low-cristobalite SiO₂(101) (single-silanol coverage: 4.9 nm⁻²), gain peak (mostly the scissor of CH2 bonded to C and Mo) in the infrared difference spectrum (after less before, reacting groups only, field normal to the surface, 20 cm-1 line width) of the step O-MoCl4* + AlEt3 → O-MoEtCl3* + AlEt2Cl (earlier: MoCl5 binds at O-H and loses Cl as HCl), cell area 1.6 nm² by r²SCAN+rVV10 (remark: not checked against measurements; the product may have lower forms) -> IR intensity gain per cell, expressed as a single line of equal peak height 4.4 km/mol
hydroxylated m-HfO₂(1̄11) with 2.3 terminal and 2.3 bridging OH groups per nm², gain peak (mostly the symmetric stretch of H bonded to Hf and Si) in the infrared difference spectrum (after less before, reacting groups only, field normal to the surface, 20 cm-1 line width) of the step O-H* + SiH3(NSi2H6) → O-SiH3* + disilazane, cell area 1.3 nm² by r²SCAN+rVV10 (remark: not checked against measurements; the product may have lower forms) -> IR intensity gain per cell, expressed as a single line of equal peak height 99 km/mol
H-passivated Ge(100)-2×1 surface made up of H–Ge–Ge–H dimers, gain peak (mostly the C-H stretch of CH3 bonded to N; the higher in wavenumber of 2 such) in the infrared difference spectrum (after less before, reacting groups only, field normal to the surface, 20 cm-1 line width) of the step Ge-H* + SiMe3(NMe2) → Ge-NMe2* + SiHMe3, cell area 1.3 nm² by r²SCAN+rVV10 (remark: not checked against measurements; the product may have lower forms) -> IR intensity gain per cell, expressed as a single line of equal peak height 27 km/mol
hydroxyl-terminated α-Al₂O₃(0001) (15.3 μ-OH/nm²), gain peak (mostly the O-H stretch of OH bonded to Hf) in the infrared difference spectrum (after less before, reacting groups only, field normal to the surface, 20 cm-1 line width) of the step O-H* + O-Hf(OH)3* → (O)2Hf(OH)2* + H2O (earlier: HfCl4 binds at O-H and loses Cl as HCl, then H2O replaces the grafted group's Cl with OH, releasing HCl (three times)), cell area 1.4 nm² by r²SCAN+rVV10 (remark: not checked against measurements; the product may have lower forms) -> IR intensity gain per cell, expressed as a single line of equal peak height 25 km/mol
clean Si(001)-2×1, gain peak (mostly the umbrella of CH3 bonded to Si) in the infrared difference spectrum (after less before, reacting groups only, field normal to the surface, 20 cm-1 line width) of the step SiH3CH3(g) → SiH2CH3* + H* (at neighbouring atoms of two dimers in one row (bare Ge and bare Ge)), 2.4 nm² cell by r²SCAN+rVV10 (remark: not checked against measurements; the product may have lower forms) -> IR intensity gain per cell, expressed as a single line of equal peak height 2.1 km/mol